Calculations on MnNi3O6 (R3) with r²SCAN+U yield a density of 5.85 g/cm³ and an energy above competing phases of 26 meV/atom.